compound, space group, case, functional, remark, result
alpha-quartz silicon dioxide, P3₂21, "complex formed by a Ge-on-Si substitution and an O-site vacancy, spin-polarized, total moment 0 μB at charge state 0 and 1 μB at charge state -1", HISS, "the same atoms are lower as another defect; from an extrapolated curve; such barriers missed their lab check, and real ones can be far lower", Marcus capture barrier (electron capture at charge 0) 0.12 eV
bixbyite In2O3, Ia-3, "N on O's site next to a vacancy of In, on the In site with 6 O neighbours at a mean 2.19 Å, net spin 1 μB at charge +3 and 0 μB at charge +2", r2SCAN, "it has rearranged away from the named sites; one charge is never the lowest (negative U); the same atoms are lower as another defect; one charge would lose its carrier to a band; the host also self-traps holes; from an extrapolated curve; such barriers missed their lab check, and real ones can be far lower", Marcus capture barrier (hole capture at charge +2) 0.36 eV
4H-carborundum, -, "complex formed by a P-on-C substitution and interstitial C, at the k site of the C sublattice, magnetization 0 μB (charge state +3) and 1 μB (charge state +2), metastable geometry in charge state +3", HISS, "it has rearranged away from the named sites; the pair isn't bound at some charges; the carrier changes its orbital on the way; one vibration describes it poorly; such barriers missed their lab check, and real ones can be far lower", Marcus capture barrier (electron capture at charge +3) 1.32 eV; classical capture barrier from the configuration-coordinate curves (hole capture at charge +2) 0.08 eV; Marcus capture barrier (hole capture at charge +2) 0.02 eV
tetragonal SrTiO3, I4/mcm, "Co on Ti's site, net spin 1 μB at charge 0 and 2 μB at charge -1, in a metastable form at charge -1", r2SCAN, "the spin is unsure; a lower electronic state was found; the carrier changes its orbital on the way; depends on the cell's size; may include a distortion of the host itself; such barriers missed their lab check, and real ones can be far lower", Marcus capture barrier (electron capture at charge 0) 0.01 eV; classical capture barrier from the configuration-coordinate curves (hole capture at charge -1) 0.02 eV; Marcus capture barrier (hole capture at charge -1) 0.01 eV
zinc(II) oxide, -, "C-on-O substitution, spin-polarized, total moment 3 μB at charge state +1 and 2 μB at charge state 0", HSE06, "one charge is never the lowest (negative U); such barriers missed their lab check, and real ones can be far lower", Marcus capture barrier (electron capture at charge +1) 0.06 eV; classical capture barrier from the configuration-coordinate curves (hole capture at charge 0) 0.12 eV; Marcus capture barrier (hole capture at charge 0) 0.08 eV
beta-gallia, -, "complex formed by a C-on-O substitution and an O-site vacancy, O sites: CN = 3 to Ga, d_avg = 1.91 Å, and CN = 4 to Ga, d_avg = 2.01 Å, M = 0 μB (q = 0), 1 μB (q = -1)", HISS, "one charge is never the lowest (negative U); one vibration describes it poorly; from an extrapolated curve; such barriers missed their lab check, and real ones can be far lower", Marcus capture barrier (electron capture at charge 0) 0.24 eV
magnesia, -, "C-on-O substitution, spin-polarized, total moment 3 μB at charge state +1 and 2 μB at charge state 0", HISS, "the carrier changes its orbital on the way; such barriers missed their lab check, and real ones can be far lower", Marcus capture barrier (electron capture at charge +1) 2.23 eV; classical capture barrier from the configuration-coordinate curves (hole capture at charge 0) 0.70 eV; Marcus capture barrier (hole capture at charge 0) 0.62 eV
gallium(III) arsenide, -, "O-on-As substitution, spin-polarized, total moment 1 μB at charge state 0 and 0 μB at charge state -1", r2SCAN, "one charge is never the lowest (negative U); one vibration describes it poorly; from an extrapolated curve; such barriers missed their lab check, and real ones can be far lower", Marcus capture barrier (electron capture at charge 0) 0.05 eV; classical capture barrier from the configuration-coordinate curves (hole capture at charge -1) 0.02 eV; Marcus capture barrier (hole capture at charge -1) 0.00 eV
monoclinic zirconium oxide, P2₁/c, "N-on-O substitution, 3-fold Zr-coordinated O site, mean distance 2.09 Å, total magnetic moment 1 μB for q = 0 and 0 μB for q = -1, metastable configuration for q = -1", r2SCAN, "one charge is never the lowest (negative U); the host also self-traps holes; such barriers missed their lab check, and real ones can be far lower", Marcus capture barrier (hole capture at charge -1) 0.02 eV
hafnium dioxide, Pca2₁, "N-on-O substitution, 4-fold Hf-coordinated O site, mean distance 2.18 Å, total magnetic moment 0 μB for q = +5 and 1 μB for q = +4, metastable configuration for q = +4", DD-r²SCAN, "it has rearranged away from the named sites; one charge is never the lowest (negative U); an unsure charge correction; the carrier changes its orbital on the way; a lower structure may be missing; such barriers missed their lab check, and real ones can be far lower", Marcus capture barrier (electron capture at charge +5) 0.24 eV; classical capture barrier from the configuration-coordinate curves (hole capture at charge +4) 2.09 eV; Marcus capture barrier (hole capture at charge +4) 1.33 eV